{"compound": "ilmenite-type zinc metastannate (10-11) surface", "system": "4.4 Å slab", "method": "SevenNet-l3i5 (machine-learned potential)", "surface energy [J/m2]": 1.4}
{"compound": "Mn2Ga2Se5", "system": "2D form", "method": "HSE06", "remark": "not the ground state", "density of states within about 0.4 eV of the Fermi level [states/eV per atom]": 0.019, "largest spin moment on one atom [μB]": 4.615}
{"compound": "Y3ScAl2In2N8", "space_group": "P2/m", "method": "HSE06", "remark": "doubtful: it includes the strain energy of another functional's geometry", "energy of mixing from Y3Sc3In2N8 and Y3Al3In2N8 in the P2/m structure [meV/atom]": 18.45}
{"compound": "Pd3In7", "space_group": "Im-3m", "method": "PBEsol", "density of states within about 0.4 eV of the Fermi level [states/eV per atom]": 0.227}
{"compound": "Ba2CaB2S6", "space_group": "C2/m", "system": "(100) surface, 9.9 Å film", "method": "MS-PBEl", "electron affinity [eV]": 1.7}
{"compound": "SnPtSSe3", "space_group": "Cm", "system": "2D form, 1 monolayer", "method": "TASK", "calculated smallest direct gap [eV]": 1.964}
{"compound": "BaCu", "space_group": "R-3m", "system": "strontium incorporated on the barium sublattice (Sr_Ba), sublattice concentration 1/14", "method": "PBEsol", "density of states within about 0.4 eV of the Fermi level [states/eV per atom]": 0.757}
{"compound": "Pt5Ag", "space_group": "P4/mmm", "system": "neutral vacant silver site (Va_Ag), 24-atom simulation cell, Pt-rich chemical potentials", "method": "PBEsol", "remark": "doubtful", "formation energy [eV]": 1.5}
{"compound": "NbMo15", "space_group": "Pm-3m", "system": "neutral boron interstitial defect (B_i), 32 atoms per supercell", "method": "r2SCAN", "density of states within about 0.4 eV of the Fermi level [states/eV per atom]": 0.597}
{"compound": "strontium monogermanide (SrGe)", "system": "film with its surfaces parallel to the (001) planes, slab thickness of about 10 Å", "method": "PBEsol", "work function [eV]": 3.0}
{"compound": "Hf5N4", "space_group": "R-3m", "system": "carbon incorporated on the nitrogen sublattice (C_N) (site 2 of 2), sublattice concentration 1/16", "method": "PBEsol", "density of states within about 0.4 eV of the Fermi level [states/eV per atom]": 0.424}
{"compound": "MgHgTe2", "space_group": "I-42d", "method": "PBEsol", "elastic Debye temperature [K]": 151.1}
{"compound": "TaNbGe (001) surface", "space_group": "Pnma", "system": "12.7 Å slab", "method": "r2SCAN", "density of states within about 0.2 eV of the Fermi level [states/eV per atom]": 0.544}
{"compound": "W2SSe2Te", "space_group": "P3m1", "system": "bromine incorporated on the selenium sublattice (Br_Se) (site 2 of 2), sublattice concentration 1/8", "method": "r²SCAN+D3(BJ)", "substitution energy [eV]": 1.5}
{"compound": "HfPd9Zn2", "space_group": "P4/mmm", "system": "silver incorporated on the palladium sublattice (Ag_Pd) (site 2 of 4), sublattice concentration 1/36", "method": "PBEsol", "density of states within about 0.4 eV of the Fermi level [states/eV per atom]": 0.776}
{"compound": "K2Sn2S5", "space_group": "C2/c", "system": "arsenic incorporated on the sulfur sublattice (As_S) (site 1 of 3), sublattice concentration 1/20", "method": "MACE-MPA-0+D3(BJ) (machine-learned potential)", "substitution energy [eV]": 1.6}
{"compound": "Li3AlGa2O6", "space_group": "Cm", "system": "neutral vacant oxygen site (Va_O) (site 2 of 4), 36 atoms per supercell", "method": "GW (G0W0@HSE06)", "calculated widest gap near the Fermi level [eV]": 4.106, "calculated gap between filled and empty levels [eV]": 4.106}
{"compound": "Rb2HgO2", "space_group": "I4/mmm", "method": "MACE-MPA-0 (machine-learned potential)", "formation energy [eV/atom]": -1.1}
{"compound": "KHO (010) surface", "space_group": "P2_1/c", "system": "3.9 Å slab", "method": "r2SCAN", "ionization energy [eV]": 4.4}
{"compound": "Ti2RuNi2Al5 (101) surface", "space_group": "P4/mmm", "system": "5.7 Å slab", "method": "PBEsol", "surface energy [J/m2]": 2.4}
{"compound": "TiTa2Ru4Al (110) surface", "space_group": "P4/mmm", "system": "8.7 Å slab", "method": "PET-MAD-S 1.6 (machine-learned potential)", "surface energy [J/m2]": 2.6}
{"compound": "CdZn7S6Te2", "space_group": "Cm", "system": "neutral lithium interstitial defect (Li_i), 32-atom host supercell, chemical potentials taken from the elemental phases", "method": "r²SCAN+SOC", "remark": "doubtful: it includes the strain energy of another functional's geometry", "formation energy [eV]": 0.7}
{"compound": "L12 Fe3Pt", "space_group": "Pm-3m", "system": "chromium incorporated on the platinum sublattice (Cr_Pt), sublattice concentration 1/8", "method": "SevenNet-0 (machine-learned potential)", "substitution energy [eV]": 0.2}
{"compound": "PdSn2", "space_group": "Fm-3m", "system": "neutral Sn vacancy, 24-atom cell", "method": "vdW-DF3-opt1", "density of states within about 0.4 eV of the Fermi level [states/eV per atom]": 0.438}